DFT results

At the DD-r2SCAN level, the point defect P_i in cubic indium monophosphide in F-43m (spin state with total moment 1 μB for defect charge 0 and 0 μB for defect charge -1) (remark: such barriers missed their lab check, and real ones can be far lower) shows a classical capture barrier from the configuration-coordinate curves (electron capture at charge 0) of 0.06 eV, a Marcus capture barrier (electron capture at charge 0) of 0.02 eV and a Marcus capture barrier (hole capture at charge -1) of 0.79 eV.

At the DFT (r2SCAN) level, a Ga atom (with a share of the trapped electrons; neighbours O at 1.86, 1.87 and 1.94 Å; nearest metal Ga at 2.41 Å; 3.94 Å from the defect) at interstitial H (charge -1; as a hydroxyl; nearest metals Ga at 2.4 Å, Ga at 2.5 Å, Ga at 2.6 Å, Ga at 3.1 Å and Ga at 3.2 Å) in gallium zinc oxide (amorphous, 5 Ga per 1 Zn) (remark: a learned potential made the glass; metals trap two of the electrons; includes a lasting rearrangement of the glass) shows a gain of s electrons in the atom's sphere (relative to the same atom without the defect) of 0.09.

At the DFT (PBEsol) level, the band of the antisymmetric C-H stretch of CH2 bonded to two C (2 modes per cell) at the reacting site after the step Ru(EtCp)2 → C14H17Ru* + H* (Ru(EtCp)2 dissociates at a C-H bond of an ethyl's CH3) on bare Ir(111) (1.0 nm² cell) (remark: the product may have lower forms) shows a mean length of the stretching bonds of 1.109 Å.

According to DFT (PBEsol), randomly placed Al atoms on Pt sites in PtAl2 in Fm-3m (5.8 per 100 lattice sites, or 17% of the Pt sites) has a typical distance from Pt to the nearest Pt of 4.17 Å, a typical distance from Pt to the nearest Al of 2.52 Å and a typical distance from Al to the nearest Al of 2.68 Å.

At the rev-vdW-DF2 level, the reaction (CH3)2NNH2* → N(CH3)2* + NH2* on Ru(0001) precovered with 1.3 dmpd per nm² (1.59 nm² cell, dmpd: 2,4-dimethylpentadienyl) shows a N-N distance in the transition state (breaking bond) of 1.86 Å, a magnitude of the transition state's imaginary frequency (rigid slab) of 399 cm-1, a net Bader charge on the adsorbate in the transition state of -0.13 e and a zero-point correction to the forward barrier of -0.09 eV.

According to detailed balance with unit sticking on optB88-vdW//rev-vdW-DF2, RuCl3 adsorbed on the Al/Ru-terminated RuAl(110) surface (remark: the same calculation in rev-vdW-DF2 missed its lab check on binding energies; some starts fell apart, so it may be short-lived) has a log10 of the desorption rate constant in s⁻¹ (200 °C) of -32.0, a log10 of the desorption rate constant in s⁻¹ (300 °C) of -23.1 and a log10 of the desorption rate constant in s⁻¹ (400 °C) of -17.0.

At the DFT (r2SCAN) level, In segregant at the coincidence interface between Mo(110) and β-Si3N4(0001) (areal solute density 1/1.05 nm⁻², commensurate 15:2 surface cells, θ = 19.5°, ε(Si3N4) = 3.6%, 1.5%) (remark: not checked against measurements; an idealized interface, with no sites tried inside the Si3N4; the fracture surfaces are metastable) shows a free-surface segregation energy from a substitutional site in bulk Mo (negative if bound) (solute on the Mo fracture surface) of -2.24 eV.

According to r2SCAN-D4//ωB97X-D3(BJ), the product complex of the gas-phase protolysis ReF6 + CH3CH(CH3)OH → Re(CH3CH(CH3)O)F5 + HF (doublet) (remark: not checked against measurements; strong spin-orbit coupling is left out) has an enthalpy at 298 K relative to the separated reactants of -80.1 kJ/mol.